Q: What does DFT-r2SCAN give for an O atom (bonded to 3 In and 1 Ga; 2.95 Å from the defect) at an O vacancy (charge 0; the missing O was bonded to 2 In and 1 Zn; nearest metals Zn at 1.6 Å, In at 1.9 Å, In at 1.9 Å, Ga at 3.3 Å and Zn at 3.6 Å) in amorphous InGaZnO4 generated with a cooling rate of 3 K/ps (remark: not checked against measurements; a learned potential made the glass; with the core hole its sign may differ)?
A: The O 1s binding energy shift without final-state effects, relative to the O average in the defect-free film is 0.34 eV and the initial-state O 1s core-level binding energy shift relative to the same atom in the defect-free structure is 0.04 eV.